{"formula": "Sn2AgAu3In2Bi2", "sg": "No. 156", "xc": "PET-MAD-S 1.6 (machine-learned potential)", "remark": "doubtful: the cell and its end members may not have kept one structure", "energy of mixing from SnAu2InBi and SnAg2InBi in the P3m1 structure [meV/atom]": 3.253}
{"formula": "Sn2Ag3AuIn2Bi2", "sg": "No. 156", "xc": "r²SCAN+D3(BJ)-ATM", "remark": "doubtful: the cell and its end members may not have kept one structure", "energy of mixing from SnAu2InBi and SnAg2InBi in the P3m1 structure [meV/atom]": 90.00}